crystal; space group; functional; result
hexagonal CaRh3Ge2 (calcium rhodium germanide); No. 191; r2SCAN meta-GGA; "imaginary dielectric function ε2 (interband only) at 3 eV 8.4; imaginary dielectric function ε2 (interband only) at 5 eV 6.5"
monoclinic PtGeF6; No. 12; r²SCAN+rVV10; "elastic stiffness C11 37.7 GPa; elastic stiffness C12 26.6 GPa; elastic stiffness C13 27.5 GPa; elastic stiffness C22 130 GPa; elastic stiffness C23 43.5 GPa; elastic stiffness C33 65.9 GPa"
rhombohedral Li-La-Al compound LiLa2Al3; No. 166; r2SCAN meta-GGA; "width of the hyperbolic frequency range 0.00 eV; mean imaginary part of the interband dielectric function from 800 to 2500 nm 39"
hexagonal Y2Pd6Sb3 (yttrium palladium antimonide); No. 189; r2SCAN meta-GGA; calculated electronic band gap 0.00 eV